tetragonal La2Pt3Al4Sn (space group P-4m2, tetragonal), neutral Al antisite on the Pt site (Al_Pt) (4-fold site), periodic cell with 30 atoms
functional: r²SCAN
density of states within about 0.4 eV of the Fermi level: 0.503 states/eV per atom

orthorhombic HfTiV2O8 (space group Imm2, orthorhombic), neutral O vacancy (Vac_O) (site 2 of 4), periodic cell with 36 atoms
functional: GGA-PBEsol
density of states within about 0.4 eV of the Fermi level: 0.357 states/eV per atom
spin polarisation near the Fermi level: 93.21 %
net spin moment of the cell: 8 μB
largest spin moment on one atom: 1.117 μB

hexagonal YAg6Al4 (space group P-6m2, hexagonal), Cd substituting for Ag (Cd_Ag) (11-fold site), on 1 of 18 sublattice sites
functional: mBEEF
density of states within about 0.4 eV of the Fermi level: 0.294 states/eV per atom

rhombohedral BaCa2Mg2Sn2 (space group R-3m, rhombohedral), Ag substituting for Mg (Ag_Mg), on 1 of 8 sublattice sites
functional: GGA-PBEsol
density of states within about 0.4 eV of the Fermi level: 0.252 states/eV per atom

trigonal IrGe4 (space group P3121, trigonal), Mo substituting for Ge (Mo_Ge) (site 1 of 3), on 1 of 24 sublattice sites
functional: HSE
density of states within about 0.4 eV of the Fermi level: 0.202 states/eV per atom

hexagonal BaSi2 (space group P6/mmm, hexagonal), Ca substituting for Ba (Ca_Ba), on 1 of 12 sublattice sites
functional: r²SCAN
density of states within about 0.4 eV of the Fermi level: 0.522 states/eV per atom

hexagonal Mn3Ge (space group P63/mmc, hexagonal)
functional: DFT-LDA
density of states within about 0.4 eV of the Fermi level: 0.948 states/eV per atom
spin polarisation near the Fermi level: -21.22 %
largest spin moment on one atom: 3.249 μB
experiment: ordered moment 2 μB (hexagonal, for Mn, neutron diffraction)

monoclinic AgCuAuI4 (space group C2, monoclinic)
functional: OFR2
density of states within about 0.4 eV of the Fermi level: 0.752 states/eV per atom

cubic Sc2IrAl (space group Fm-3m, cubic)
functional: GAM
density of states within about 0.4 eV of the Fermi level: 0.477 states/eV per atom

La2Ir4InGa3 (space group P-4m2)
functional: HSE
density of states within about 0.4 eV of the Fermi level: 0.357 states/eV per atom

orthorhombic Mo3W5Cr (space group Imm2, orthorhombic)
functional: r²SCAN-L
density of states within about 0.4 eV of the Fermi level: 0.565 states/eV per atom

LaScNi10 (space group Pmmm), neutral Ni vacancy (site 1 of 5), 24-atom cell
functional: GGA-PBEsol
density of states within about 0.4 eV of the Fermi level: 1.244 states/eV per atom
spin polarisation near the Fermi level: -25.12 %
net spin moment of the cell: 4.81 μB
largest spin moment on one atom: 0.360 μB

Mg3Zr4 (space group P63/m)
functional: TM
density of states within about 0.4 eV of the Fermi level: 0.878 states/eV per atom

cubic LaPt4Ag (space group F-43m, cubic), Au substituting for Ag (Au_Ag), on 1 of 4 sublattice sites
functional: BLYP
density of states within about 0.4 eV of the Fermi level: 0.616 states/eV per atom

Zr4InN (space group P2/m), neutral Zr vacancy (site 3 of 5), 24-atom cell
functional: r²SCAN
remark: doubtful: the average over energy may be far from the value at the Fermi level itself, and can even change the other way
density of states within about 0.4 eV of the Fermi level: 0.696 states/eV per atom

hexagonal Ba4IrCuZn2 (space group P-6m2, hexagonal), neutral Ba vacancy (V_Ba) (next to 3 Ir and 3 Zn), periodic cell with 32 atoms
functional: optPBE-vdW
density of states within about 0.4 eV of the Fermi level: 0.704 states/eV per atom

orthorhombic La3Zn2Sn2 (space group Immm, orthorhombic), neutral La vacancy (V_La) (7-fold site), periodic cell with 35 atoms
functional: HSE
density of states within about 0.4 eV of the Fermi level: 0.604 states/eV per atom

tetragonal La2Pd2Bi (space group P4/mbm, tetragonal), neutral Pd vacancy (V_Pd), periodic cell with 30 atoms
functional: HSE
density of states within about 0.4 eV of the Fermi level: 0.512 states/eV per atom

trigonal NbW3S5Te3 (space group P3m1, trigonal), Sb substituting for Te (Sb_Te) (site 1 of 3), on 1 of 12 sublattice sites
functional: r²SCAN-L
density of states within about 0.4 eV of the Fermi level: 0.390 states/eV per atom

HfWSi (space group Pnma), Bi substituting for Si, 1 in 8
functional: GGA-PBEsol
density of states within about 0.4 eV of the Fermi level: 0.458 states/eV per atom

MoPd9Ag2 (space group P4/mmm), neutral Pd vacancy (site 1 of 4), 24-atom cell
functional: HSE
density of states within about 0.4 eV of the Fermi level: 0.565 states/eV per atom

monoclinic Hf2Sn2S5Te3 (space group Cm, monoclinic), neutral Te vacancy (V_Te) (4-fold site), periodic cell with 36 atoms
functional: HSE
remark: doubtful: the average over energy may be far from the value at the Fermi level itself, and can even change the other way
density of states within about 0.4 eV of the Fermi level: 0.074 states/eV per atom

orthorhombic TiTaPt2Al4 (space group Pmm2, orthorhombic), neutral Ti vacancy (V_Ti), periodic cell with 32 atoms
functional: vdW-DF2
density of states within about 0.4 eV of the Fermi level: 0.617 states/eV per atom

rhombohedral WMo7 (space group R-3m, rhombohedral), Mn substituting for Mo (Mn_Mo) (site 1 of 3), on 1 of 28 sublattice sites
functional: AM05
density of states within about 0.4 eV of the Fermi level: 0.671 states/eV per atom
spin polarisation near the Fermi level: 7.72 %
net spin moment of the cell: 2.727 μB
largest spin moment on one atom: 2.527 μB

monoclinic YCu4Ga8 (space group C2/m, monoclinic), Au substituting for Cu (Au_Cu), on 1 of 8 sublattice sites
functional: r²SCAN+rVV10
density of states within about 0.4 eV of the Fermi level: 0.272 states/eV per atom

orthorhombic TaVMn (space group Imma, orthorhombic), neutral vanadium antisite on the Ta site, periodic cell with 36 atoms
functional: r²SCAN
remark: doubtful: the cells may be in different spin or electronic states, so their differences needn't come from the stated change
density of states within about 0.4 eV of the Fermi level: 0.727 states/eV per atom

rhombohedral Ag4Sn3Se8 (space group R-3m, rhombohedral), neutral Se antisite on the Sn site (Se_Sn), periodic cell with 30 atoms
functional: DFT-LDA
density of states within about 0.4 eV of the Fermi level: 0.338 states/eV per atom

Hf2CSn (space group R-3m), neutral C vacancy, 28-atom cell
functional: MS-PBEl
remark: doubtful: the average over energy may be far from the value at the Fermi level itself, and can even change the other way
density of states within about 0.4 eV of the Fermi level: 0.454 states/eV per atom

SrRh2Zn2 (space group Fmmm), In substituting for Zn (5-fold site), 1 in 12
functional: HISS
density of states within about 0.4 eV of the Fermi level: 0.323 states/eV per atom

NiAs-type IrSn (space group P63/mmc), Bi substituting for Ir, 8.33% Bi
functional: r²SCAN
density of states within about 0.4 eV of the Fermi level: 0.475 states/eV per atom

tetragonal MgZr2Pt2 (space group P4/mbm, tetragonal), neutral interstitial H atom (H_i), periodic cell with 30 atoms
functional: r²SCAN+SOC
density of states within about 0.4 eV of the Fermi level: 0.569 states/eV per atom

tetragonal SrCd2Ge2 (space group I4/mmm, tetragonal)
functional: HSE
density of states within about 0.4 eV of the Fermi level: 0.294 states/eV per atom